Li5In2Al3S10 in C2
functional: r²SCAN
volume: 20.9 Å³/atom

MgAgAs in F-43m, no. 216
functional: HSEsol
calculated smallest valence-to-conduction band separation at the same k-point: 0.13 eV
ρ: 5.67 g/cm^3
energy relative to the most stable decomposition products: 12 meV per atom

TlBSe3 in Cc, no. 9
functional: r2SCAN+rVV10
net spin moment: 0.00 μB/atom

MnRhPtZn in P4mm, no. 99
functional: r²SCAN
formation energy per atom: -0.57 eV per atom

Li2AuSn in F-43m, no. 216
functional: the RPA on formation and cohesion (on PBEsol's orbitals)
E_coh (RPA): 2.84 eV per atom

CaRhF6 in R-3, no. 148
functional: r²SCAN
formation energy per atom: -2.67 eV per atom

Ba2PtH4 in I4/mmm, no. 139
functional: HSE
calculated smallest valence-to-conduction band separation at the same k-point: 2.57 eV

Rb2Mn8Se9 in C2/m, no. 12
functional: GGA-PBE
maximum on-site magnetic moment: 3.72 μ_B
μ_0M_s: 0.00 T
energy by which FM order is favored over the best competing order: -543 meV per magnetic atom

Zr3Os4Si2 in P-6, no. 174
functional: GGA-PBE
net spin moment: 0.00 μB/atom

Ca2Ir7Pt2B6 in C222
functional: r²SCAN
net spin moment: 0.00 μB/atom

Ba2ZnReO6 in Fm-3m
functional: r²SCAN
ρ: 7.77 g/cm^3
energy relative to the most stable decomposition products: 3 meV per atom
cohesive energy: 5.41 eV per atom

Rb2IrCl6 in Fm-3m, no. 225
functional: r2SCAN+rVV10
maximum on-site magnetic moment: 0.52 μ_B
μ_0M_s: 0.05 T
abs((N_↑ − N_↓)/(N_↑ + N_↓)) at EF: 100 %
energy by which FM order is favored over the best competing order: 28 meV per magnetic atom

Ba2NiCoO6 in R-3m, no. 166
functional: r²SCAN
volume: 12.6 Å³/atom

MgFe4TiO8 in C2/m, no. 12
functional: r2SCAN+U
formation energy per atom: -2.18 eV per atom

Mo2SiO4 in Fddd, no. 70
functional: r2SCAN+U
net spin moment: 0.00 μB/atom

CuCo3PtCrS8 in Cm
functional: r²SCAN
volume: 16.2 Å³/atom

Pb2ThSi2O8 in P3, no. 143
functional: r²SCAN
net spin moment: 0.00 μB/atom

Tl2Hg3Ge2Se8 in P222, no. 16
functional: r2SCAN+rVV10
calculated energy gap: 1.29 eV

grossular garnet Ca3Al2Si3O12
functional: r²SCAN
net spin moment: 0.00 μB/atom

La2MgZn2 in P4/mbm, no. 127
functional: r²SCAN
ρ: 5.32 g/cm^3
energy relative to the most stable decomposition products: 43 meV per atom
cohesive energy: 2.76 eV per atom
density of states at the Fermi level: 0.88 per eV per atom

vacancy-ordered double perovskite cesium hexabromopalladate(IV) in Fm-3m, no. 225, species: Pd, start: crystal
functional: optB86b-vdW
energy to give off solid Pd: 1.55 eV per Pd atom
weight loss as palladium in the first decomposition step: 12.5 %

Cs2NaErF6 in Fm-3m, no. 225
functional: r2SCAN0
remark: 4f levels left out
calculated smallest valence-to-conduction band separation at the same k-point: 10.66 eV

Li7Sn3 in P2_1/m, no. 11
functional: GGA-PBE
ρ: 3.66 g/cm^3
energy relative to the most stable decomposition products: 1 meV per atom
cohesive energy: 2.48 eV per atom
density of states at the Fermi level: 0.17 per eV per atom
lab value: density 3.72 g/cm³ (monoclinic, directly measured density)

Y3CuGeS7 in P6_3, no. 173
functional: r2SCANh
formation energy per atom: -1.72 eV per atom

NaFeGe2O6 pyroxene
functional: r2SCAN+U
ρ: 4.52 g/cm^3
energy relative to the most stable decomposition products: -25 meV per atom

Lu4Pt7Ge6 in Im-3m, no. 229
functional: r²SCAN
formation energy per atom: -0.97 eV per atom

VFeB3 in Cmcm, no. 63, temperature: 800
functional: PET-OMat
mean linear thermal expansion coefficient from 300 to 800 K by molecular dynamics with a universal interatomic potential: 10.0 ppm/°C
α_max − α_min among the a, b and c axes (300 K to 800 K, uMLIP-MD): 1.0 ppm/°C

TlAtF6 in Cmme, no. 67
functional: r²SCAN
net spin moment: 0.00 μB/atom

Mn4CBr4 in I-4, no. 82
functional: r2SCAN+rVV10
maximum on-site magnetic moment: 3.65 μ_B
μ_0M_s: 0.00 T
energy by which FM order is favored over the best competing order: -186 meV per magnetic atom

Li2AgPb in F-43m, no. 216
functional: r²SCAN
net spin moment: 0.00 μB/atom

Zr3Cu4Ge2 in P-62m, no. 189
functional: GGA-PBE
shear modulus of elasticity: 71.2 GPa
Young's modulus of elasticity: 182 GPa

Li5In2Te in P3m1, no. 156
functional: r2SCAN+rVV10
net spin moment: 0.00 μB/atom